According to DFT (r2SCAN), a defect pair of an O self-interstitial and Al on the Y site in cubic yttria (charge -2, C1 symmetry, local vibrational mode: the highest of 5, shared by the defect's O and Al) (remark: its lab check passed, but had no case like this) has a harmonic ¹⁶O → ¹⁸O isotope shift for the defect O atom of -29.8 cm-1.
According to RPBE, an intact Si-O bond near the SiO2/Si interface on the (001) face (0.7 Å into the amorphous SiO2 from interface 1, total charge 0, reaction: among the atoms of Si-O + HCl, a step that breaks Cl-H and forms Si-Cl and O-H) (remark: one path at one site in one model; not checked against measurements) has a reaction energy (negative = exothermic) of 1.59 eV.
According to hybrid DFT (HSE06), a defect pair of the Ga vacancy and Ca on the Ga site in beta-gallium(III) oxide [C2/m] (on a 4-coordinated Ga (⟨Ga–O⟩ = 1.84 Å) and a 6-coordinated Ga (⟨Ga–O⟩ = 2.00 Å), M = 2 μB (q = +2) and 1 μB (q = +1), metastable structure at q = +2, +1) (remark: one charge is never the lowest (negative U); the same atoms are lower as another defect; may be a broken-symmetry spin state; such values missed their lab check) has an effective phonon energy at charge +2, +2/+1 configuration coordinate of 35 meV, an E(q = +1, Req of q = +2) − E(q = +1, Req of q = +1) of 1.35 eV, a SHR in charge state +1, from the geometry of charge state +2 of 33 and an effective phonon energy at charge +1, +2/+1 configuration coordinate of 36 meV.
According to rev-vdW-DF2, an ordered monolayer of the phosphonic acid C18H39O3P (R-PO(OH)2 → RPO3H* + ½ H2, R = octadecyl) on clean Ru(0001) (3.97 molecules/nm², 1 per cell) (remark: this kind of calculation missed its lab check) has a monolayer thickness (top atom of the uncoated surface to top atom of the molecules, excluding H) of 19.0 angstrom.
According to DFT (r2SCAN), titanium-doped tetragonal-phase Hf0.25Zr0.75O2 (P42/nmc), doping level 3.12% of cation sites (σ = 0, single SQS configuration, Zr24Hf7TiO64) (remark: not checked against measurements) has a shortest axis of the pseudocubic unit cell of 5.079 angstrom, an intermediate edge length of the pseudocubic cell of 5.079 angstrom and a max(apc, bpc, cpc) of 5.221 angstrom.
At the DFT (r2SCAN) level, a defect pair of a Si-on-Hf antisite and F on the O site in zircon-type hafnium orthosilicate (charge +1, atom: O with 2 Si at 1.67 to 1.70 Å and 1 Hf at 2.20 Å, 1.7 Å from the defect) shows a QTAIM atomic charge of O in the ground state of -1.59 e and a change in O Bader charge relative to the perfect crystal of -0.11 e.
According to HSE06 on r2SCAN+rVV10 geometries, polar orthorhombic (Pca21) Hf0.5Zr0.5O2 with La on 3.12% of the cation sites and F on 1.56% of the anion sites (stress-free, one quasi-random Zr16Hf15LaO63F cell) (remark: not checked against measurements) has a computed E_gap (counting any defect levels) of 5.69 eV.
At the DFT (r2SCAN) level, interstitial O near the interface of Hf0.5Zr0.5O2/SiO2 on Si(001) (0.2 Å into the amorphous SiO2 from interface 3, the second interface of SiO2 with Hf0.5Zr0.5O2, bonded to 1 Hf + 2 Si at charge -2) (remark: one site in one model; shallow levels aren't counted) shows a stable charge state throughout the Si band gap of -2 e.
According to ωB97M-V//ωB97X-D3(BJ), the gas-phase dissociation Pt(CO)3(PMe3) → Pt(CO)3 + PMe3 (remark: not checked against measurements) has a 0 K bond dissociation energy of 1.20 eV.
At the r2SCAN-D4//ωB97X-D3(BJ) level, the gas-phase reaction CoCp2 + SiF(OSiH3)3 → CoCpF + Si(OSiH3)3(cyclo[CHCHCHCHCH]) (second reactant: a molecular model of a fluoride; surface modeled: silica) (remark: not checked against measurements; the saddle lies below the separated products) shows a ΔH‡ for the quartet channel at T = 298 K referenced to the isolated reactants of 170.6 kJ mol⁻¹.
At the DFT (r2SCAN) level, a Ga atom (neighbours O at 1.84, 1.84 and 1.88 Å; H at 1.55 Å; nearest metal Zn at 3.01 Å; 1.55 Å from the defect) at an O vacancy with one H 3.9 Å away (charge -1; as H on metal; the missing O was bonded to 2 Ga and 2 Zn; the metals nearest to the vacant site are Ga at 1.4 Å, Ga at 1.7 Å, Ga at 2.1 Å, Ga at 3.0 Å and Ga at 3.6 Å) in amorphous Ga-Zn-O with Ga:Zn = 5:1 (remark: such values missed their lab check; a learned potential made the glass; metals trap two of the electrons; the sign means little, as η is near 1) shows a ⁷¹Ga quadrupole coupling C_Q (eQV_zz/h) of 20.6 MHz and an asymmetry ηQ of the quadrupole coupling tensor of 0.91.
According to DFT (r2SCAN), Sc migration by the vacancy mechanism in NiAl [Pm-3m] (on Ni's site, paired with a vacancy of Ni, rich limits set by the pure elements or spontaneous vacancies, ignoring other compounds) (remark: this method missed its lab check; an upper bound; diffusion in real samples may be far faster) has an Ea for diffusion, equilibrium cv, Ni-rich of 3.71 eV and an Ea for diffusion, equilibrium cv, Al-rich of 2.65 eV.
At the RPBE level, cubic cadmium telluride [F-43m] (pure shear stress on the (110) plane in the [1-10] direction) (remark: past the first instability in r2SCAN) shows a τ_true at shear strain γ = 49% of 2.93 GPa, a τ_true at shear strain γ = 52.5% of 3.08 GPa, a τ_true at shear strain γ = 56% of 3.14 GPa and a τ_true at shear strain γ = 59.5% of 3.05 GPa.
At the r2SCAN ΔSCF level, an O atom (neighbours Zn at 1.97 Å (which has 4 O), In at 2.04 Å (6 O), In at 2.09 Å (5 O)) in amorphous In-Ga-Zn oxide (In:Ga:Zn = 2:1:2) (defect-free, quenched sample 6) (remark: not checked against measurements; a learned potential made the glass) shows an O 1s core-level binding energy shift relative to the O average in the defect-free film of -0.74 eV.
At the TASK level, a near-interface O_i at the GaN(0001)/Al2SiO5 interface (1.3 Å into a-Al2SiO5 from interface 2, N-face GaN(000-1)/a-Al2SiO5, bonded to 2 Al + 1 Si for q = +2, to 3 Al for q = -2) (remark: one site in one model; the defect moves or rebonds away from this site; its depth differs with its charge; the same calculation in HSE06 missed its lab check) shows a U_eff (q = 0) of 2.36 eV.
According to LC-ωPBE-D3(BJ)/SMD//B3LYP-D4, the aqueous-phase attack of the HF2⁻ ion that cleaves the Si–N bond of Si(NH2)2(OH)-NHSiH3 (a cluster representing silicon nitride) (microsolvated by 2 extra waters, 1 mol/L etchant, associative route, not the most favorable path found) (remark: this method missed its lab check; ωB97M-V's Si-N barriers are far below those from measured etch rates) has a largest free energy barrier at 25 °C measured from the reactants or any preceding minimum of 80.5 kJ mol⁻¹.
At the PBEsol ΔSCF on r2SCAN+rVV10 geometries level, a Cl atom (bonded to Ti, and to 2 Hf of the surface) of intact adsorbed TiCl4 on bare monoclinic HfO2(001) (coverage 0.95 per nm²) (remark: its lab check passed, but had no case like this; the surface is metastable, as it has a lower form; at best metastable, as a reacted form is lower) shows a binding energy Eb of the chlorine 2p3/2 level with respect to the vacuum level of the surface without adsorbates (calibrated to one measured line) of 204.91 eV.
At the rev-vdW-DF2 level, the band of the antisymmetric deformation of CH3 bonded to C (2 modes per cell) at the reacting site before the step O-Ru(EtCp)* + N2H4 → O-Ru(NHNH2)* + EtCpH (earlier: Ru(EtCp)(dmpd) binds at O-H and loses dmpd as Hdmpd; dmpd = 2,4-dimethylpentadienyl) on Q³ α-cristobalite SiO2(101) surface (4.9 SiOH nm⁻²) (1.6 nm² supercell) (remark: such values missed their lab check in r2SCAN+rVV10) shows a harmonic vibrational frequency (intensity-weighted average) of 1454 cm-1.
At the hybrid DFT (HSE06) level, a defect pair of N on the O site and N on the O site in hexagonal lanthana [P-3m1] (charge -1, spin 1/2, on the O site with 6 La at a mean 2.73 Å and the O site with 4 La at a mean 2.39 Å, about Cs symmetry, nucleus: La with 6 O at 2.35 to 2.74 Å and 1 N at 2.74 Å, 2.74 Å from the atom with the most spin, mean of 2 alike) (remark: this charge is never the stable one; the isotropic part lacks core polarization) shows a ¹³⁹La A-tensor principal component (smallest in magnitude) of 8.70 MHz, a lanthanum-139 principal hyperfine constant A2 (second largest in magnitude) of 9.88 MHz and a principal ¹³⁹La hyperfine coupling of largest magnitude of 51.1 MHz.
At the DFT (r2SCAN) level, an O atom (of a hydroxyl; neighbours In at 2.20 Å (which has 5 O), In at 2.20 Å (6 O), Ga at 2.29 Å (5 O); H at 0.994 Å; 0.99 Å from the defect) at interstitial H (charge -1; as a hydroxyl; nearest metals In at 2.6 Å, In at 2.6 Å, Ga at 2.7 Å, Ga at 2.8 Å and Ga at 3.0 Å) in amorphous oxide with a metal composition of In:Ga:Zn = 1:2:1 (remark: not checked against measurements; a learned potential made the glass; metals trap two of the electrons, and in HSE06 such forms are almost never as stable as charge +1; includes a lasting rearrangement of the glass; without the cell's charged background, about 0.2 eV higher per unit of positive charge; with the core hole its sign may differ) shows an initial-state ΔBE(O 1s) vs. the O mean in the defect-free film of 0.39 eV and an initial-state O 1s core-level binding energy shift relative to the same atom in the defect-free structure of 1.31 eV.
According to DFT (r2SCAN), an O atom (bonded to 2 In and 1 Ga; 2.59 Å from the defect) at an O vacancy with one H 3.0 Å away (charge -1; as H on metal; the missing O was bonded to 3 Ga; the metals nearest to the vacant site are Ga at 1.4 Å, Ga at 1.7 Å, Ga at 2.2 Å, Ga at 3.5 Å and Ga at 3.5 Å) in amorphous In-Ga-O with In:Ga = 1:5 (remark: such values missed their lab check; a learned potential made the glass; metals trap two of the electrons, and in HSE06 such forms are almost never as stable as charge +1; includes a lasting rearrangement of the glass) has a ¹⁷O quadrupolar coupling constant C_Q of 6.06 MHz and an asymmetry ηQ of the quadrupole coupling tensor of 0.23.
According to DFT (r2SCAN), a Ga atom (bonded to 5 O; 3.90 Å from the defect) at an O vacancy (charge 0; the missing O was bonded to 2 In and 1 Ga; nearest metals Ga at 1.6 Å, In at 1.7 Å, In at 2.7 Å, In at 2.9 Å and Ga at 3.4 Å) in amorphous In-Ga-O with In:Ga = 1:2 (remark: not checked against measurements; a learned potential made the glass; with the core hole its sign may differ) has an initial-state ΔBE(Ga 1s) vs. the Ga mean in the defect-free film of 0.17 eV and an initial-state Ga 1s core-level binding energy shift relative to the same atom in the defect-free structure of -0.19 eV.
According to HSE06-D3(BJ)//r2SCAN+rVV10, the reaction Ga* + 3 F* + 3 Si(CH3)3(OCH3)(g) → Ga vacancy + Ga(OCH3)3(g) + 3 SiF(CH3)3(g) at a top Ga atom (originally bonded to 6 F) on GaF3(01-12) at its sixfold site (2.01 nm² cell) (remark: r2SCAN+rVV10 missed its lab check on which materials etch) has an energy change of the overall reaction per etched atom of 3.36 eV.
According to r2SCAN+rVV10, the reaction Si-N + CH3OH → Si-OCH3 + H-N of one molecule with one Si-N bond in amorphous SiOCN (hydrogen content 11 at.%, cell composition Si40O40N18C10H14) (attack at Si bearing 2 O and 2 N, one 1.74 Å bond chosen as representative, leaving N attached to 3 Si with its other bonds 107° and 124° from it) (remark: this method missed its lab check on reaction energies; the glass is a bond-switching model) has an overall reaction energy from the free gas molecule and guest-free glass to the product (negative if downhill) of 0.97 eV.